Calculations on a neutral strontium monovacancy (next to 12 Al, 3 Ca and 1 Sr) in monoclinic ordered Sr0.75Ca0.25Al2 (Cm) (36-atom cell, from the pure elements) with LDA (remark: doubtful: it includes the strain energy of another functional's geometry) yield a formation energy E_f of 2.2 eV.

With PBEsol, we obtain for monoclinic CoFeLa2CGe2 (Cm) a V/N of 18 Å³/atom.

Experimentally, In2S3 (β, I41/amd) has a band gap of 2.0 eV. With sX-LDA, we obtain for corundum-type In2S3 a calculated energy band gap of 1.0 eV.

Calculations on Cd3HgS4 (Pmn21) with HSE06 yield a calculated energy band gap of 1.7 eV.

With HSE06, we obtain for a substitutional bromine impurity at the selenium site in chalcopyrite AlCuSe2 (1 in 16) (remark: doubtful: it includes the strain energy of another functional's geometry) a ΔE_sub of 2.4 eV.

Calculations on a neutral hydrogen interstitial defect in tetragonal AgAuPdSc (I-4m2) (32-atom cell) with r2SCAN+SOC yield an electronic DOS in a window of about ±0.4 eV centered on the Fermi energy of 0.351 states/eV per atom.

With PBEsol, we obtain for orthorhombic Ru5Sc6Ge(001) surface (Immm) (6.7 Å film) an electronic DOS in a window of about ±0.2 eV centered on the Fermi energy of 1.171 states/eV per atom.

Calculations on a substitutional copper impurity at the osmium site in cubic Laves phase Os2Th (1 in 16) with HSE06 yield an electronic DOS in a window of about ±0.4 eV centered on the Fermi energy of 0.674 states/eV per atom.

With HSE03, we obtain for a substitutional indium impurity at the vanadium site in orthorhombic V2CaO5 (Pmmn) (1 in 8) (remark: not the ground state; doubtful) a calculated width of the largest electronic gap close to E_F of 1.566 eV.

Calculations on cubic PdIrHfSc (F-43m) with PET-OMat-S (machine-learned potential) (remark: without LO-TO splitting) yield a highest Γ-point phonon frequency of 226 cm-1.

Calculations on a substitutional gallium impurity at the gold site (8-fold site) in monoclinic Ag2Au9Sr3 (C2/m) (1 in 18) with WC yield an electronic DOS in a window of about ±0.4 eV centered on the Fermi energy of 0.317 states/eV per atom.

With PET-OMat-S (machine-learned potential), we obtain for a neutral selenium monovacancy (site 3 of 3) in a sheet of TiHf3S5Se3 (36-atom cell, from the pure elements) a formation energy E_f of 2.3 eV.

With PBEsol, we obtain for tetragonal NiCoMo2(100) surface (I4/mmm) (3.7 Å film) a maximum atom-resolved spin moment of 0.000 Bohr magnetons.

With PBEsol+SOC, we obtain for C49 HfSi2 (Cmcm) an electronic DOS in a window of about ±0.4 eV centered on the Fermi energy of 0.281 states/eV per atom.

Calculations on tetragonal CoMo2Ti3 (P4/mmm) with r2SCAN yield a magnetic moment of 0.0 Bohr magnetons per atom.

Calculations on a neutral sulfur-on-nickel antisite defect (site 1 of 2) in tavorite NiLiSO4F (32-atom cell) with PBEsol+DMFT yield a largest long-lived d-shell local moment in the paramagnetic state of 1.901 Bohr magnetons and a largest instantaneous d-shell magnetic moment of 1.927 Bohr magnetons.

Calculations on BaLaZn2Si2 (P-3m1) with MACE-MPA-0 (machine-learned potential) yield an E_form of -0.5 eV per atom.

With PBEsol, we obtain for rhombohedral Fe17Th2H3 (R-3m) an electronic DOS in a window of about ±0.4 eV centered on the Fermi energy of 1.150 states/eV per atom, a spin polarization near the Fermi level of -6.60 % and a maximum atom-resolved spin moment of 2.382 Bohr magnetons.

With HLE16, we obtain for a sheet of Sb2STe2 (remark: doubtful) a conduction band minimum below the vacuum level of 5.7 eV.

Calculations on triclinic GaAlZnSeTe3 (P1) with HSE06 yield an effective mass of electrons of 0.40 m₀.

With rMS-RPBEl, we obtain for Ta2NbWIr (Fmm2) a calculated energy band gap of 0.0 eV.

Calculations on a (11-20) film of CuCo3 (about 7 Å thick ({110} on the underlying cubic axes), with Ag for the outermost Cu) with PBEsol yield an electron work function of 4.4 eV.

With r2SCAN+D3(BJ), we obtain for monoclinic Nb2Hf2S7Te (Cm) a cell parameter a of 25.08 Å, a unit-cell edge length b of 3.512 Å and a c-axis length of 6.129 Å.

Calculations on hexagonal Ga3FeNb2 (P6_3/mmc) with PET-OMat-S (machine-learned potential) yield an arithmetic mean of the Voigt and Reuss shear moduli of 87.53 GPa, a polycrystalline Young's modulus (Hill) of 218.7 GPa, an elastic constant C11 of 247.0 GPa, an elastic constant C12 of 94.14 GPa, an elastic constant C13 of 92.38 GPa and an elastic constant C33 of 255.8 GPa.

With PBEsol, we obtain for Ta3NiS6 (P6322) an electronic DOS in a window of about ±0.4 eV centered on the Fermi energy of 0.509 states/eV per atom, a spin polarization near the Fermi level of 0.29 % and a maximum atom-resolved spin moment of 0.679 Bohr magnetons.

With HSE06, we obtain for F substituting for O (site 1 of 2) in MoSn2O6 (P42/mnm) (1 in 24) a calculated width of the largest electronic gap close to E_F of 1.343 eV, a calculated electronic gap between occupied and empty levels of 1.343 eV, a total magnetic moment per cell of 9 Bohr magnetons and a maximum atom-resolved spin moment of 1.912 Bohr magnetons.

With r2SCAN-L, we obtain for a neutral gallium monovacancy (site 3 of 3) in monoclinic Al2Ga3N2As3 (Cm) (40-atom cell, from the pure elements) (remark: doubtful: it includes the strain energy of another functional's geometry) a formation energy E_f of 2.1 eV.

Calculations on Hf4Fe (I4/m) with LDA (remark: doubtful: it includes the strain energy of another functional's geometry) yield an E_form of -0.1 eV per atom.

Calculations on a neutral indium monovacancy (site 5 of 5) in triclinic AlIn5PSb5 (P1) (36-atom cell, from the pure elements) with r2SCAN+D3(BJ) (remark: doubtful) yield a formation energy E_f of 2.4 eV.

Calculations on a neutral Ta vacancy (site 5 of 5) in Ta5WCN5 (Pm) (24-atom cell, from the pure elements) with r2SCAN yield a formation energy E_f of 3.9 eV.

Experiment gives MoNiO4 (C2/m) a formation enthalpy of -1.816 eV/atom (298 K). With r2SCAN, we obtain for alpha-MoNiO4 an E_form of -1.8 eV per atom.

In the lab, bulk Te (P3121) shows a band gap of 0.34 eV (300 K). With r2SCAN, we obtain for the (110) surface of Te (Pm-3m) (11.1 Å film) a calculated energy band gap of 0.0 eV.